Formula & Space group & System & Theory & Remark & Result \\
\hline
AlCo & Pm$\bar{3}$m, No. 221 & Cl interstitial migration & PBEsol + harmonic transition-state theory on rescaled r2SCAN geometries and vibrations & not checked against measurements; run without spin, though r2SCAN would give the crystal moments; the small cell strains the interstitial, raising its energy; the small cell strains the saddle, raising its energy; most of the impurity would be trapped at vacancies, so a measured diffusivity would be lower & log10 of the diffusion coefficient in m²/s at 100 °C -11.1; log10 of the diffusion coefficient in m²/s at 400 °C -9.2; log10 of the diffusion coefficient in m²/s at 800 °C -8.4; effective activation energy of diffusivity, −k$_B$ d(ln D)/d(1/T), at 400 °C 0.30 eV; log10 of the diffusion pre-exponential factor D$_0$ (m²/s) at 400 °C -7.0 \\
wet-etch step in which HCl in water breaks the In-O bond of the In$_2$O$_3$ cluster model InF$_2$(H$_2$O)-OIn(OH)$_2$(H$_2$O) & - & +3 explicit H2O, 1 M etchant in already associated form, alternative to the lowest route found, entering ligand binds the metal first & ωB97M-V/SMD//B3LYP-D4 & this method missed its lab check; the metal has fewer neighbors than in many solids, so may react far more easily than its film; the metal may hold too few waters; ωB97M-V's barriers on metals are below measured ones; forms with a further bridge, which can be much lower, were left out & Gibbs energy of activation at 25 °C taken as the largest increase from the reactants or any preceding minimum 63.8 kJ mol⁻¹ \\
rutile O$_2$Sn & P4$_2$/mnm, No. 136 & pair made of a Zn atom occupying a Sn lattice site and an interstitial H atom ($\mathrm{Zn_{Sn}}$–$\mathrm{H_{i}}$), charge -1, atom: Zn with 6 O at 1.97 to 2.35 Å, part of the defect & r2SCAN & - & ground-state Bader charge of Zn 1.41 e \\
substitutional N at the O site in amorphous InGaZnO$_4$ & - & O site with d(O–Ga) = 1.83 Å and d(O–Zn) = 1.93, 1.96 Å in the defect-free cell & HSE06 (relaxed in HSE06) & a learned potential made the glass; not checked against measurements, and a related check on crystals missed; the RPA puts such levels lower in energy; one site in one model; includes a lasting rearrangement of the glass & E$_c$ − ε(+1/−1) 1.08 eV \\
bare monoclinic HfO2(-111) & - & C atom (bonded to 3 H and N; one of 5 alike) of intact adsorbed HfCp(NMe2)3, coverage 0.76 per nm² & r2SCAN ΔSCF on r2SCAN+rVV10 geometries & its lab check passed, but had no case like this & C 1s core-electron binding energy (CEBE) from the adsorbate-free substrate's vacuum level on a scale anchored to one measured line 290.22 eV \\
clean ($\bar{1}$11)-oriented monoclinic ZrO$_2$ surface & - & Cl atom (bonded to 2 Zr of the surface) of reacted SiMe3Cl (split into C3H9Si (on O) and Cl (on Zr)), adsorption density 0.75 nm⁻² & HSE06 ΔSCF on r2SCAN+rVV10 geometries & its lab check passed, but had no case like this; other products may be lower & Cl 2p3/2 core-electron binding energy (CEBE) from the adsorbate-free substrate's vacuum level on a scale anchored to one measured line 203.15 eV \\
bare Mo(110) & - & reaction GaCl3 → GaCl2* + Cl* at a full inhibitor layer of (dimethylamino)trimethylsilane (bound by SiMe3(NMe2) → SiC5H14N* + ½ H2; 2.0 per nm²), less one molecule per cell,, 1.54 nm² cell, gas at 10 Pa & transition-state theory on r2SCAN+rVV10 & not checked against measurements; an upper limit; with estimated vibrations & log10 of the reactive sticking probability at 250 °C 0.0 \\
an adatom of F on free-standing monolayer GeS (puckered) & - & - & HSE06 & such sites, shapes and spins missed their lab check & net spin magnetic moment (q = +1) 0.0 μ_B; d$_{min}$(F–Ge) in charge state +1 1.72 Å; h_F above the outer atomic plane (q = +1) 1.01 Å; Bader charge of the F atom in charge state +1 -0.72 e; net spin magnetic moment (q = 0) 1 μ_B; d$_{min}$(F–Ge) in charge state 0 1.78 Å \\